TaNb₂ (Cmmm, no. 65) by PBEsol => volume 17.6 Å³ per atom
CuAl2-type FeZr₂ by PET-OMat-S (machine-learned potential) => E_form -0.14 eV per atom
SrMg₂P₂ (P3̄m1, no. 164) by PBEsol => arithmetic mean of the Voigt and Reuss shear moduli 42.76 GPa, E_VRH 102.8 GPa, elastic stiffness constant C11 115.0 GPa, elastic stiffness constant C12 35.11 GPa, elastic stiffness constant C13 29.55 GPa
NbTi2AlB (P4/mmm) by r2SCAN+SOC => volume 15.7 Å³ per atom